Calculated properties

According to DFT-r2SCAN, InGaNSb (P3m1) has an average DOS within approximately ±0.2 eV of the Fermi level of 0.276 states/eV per atom.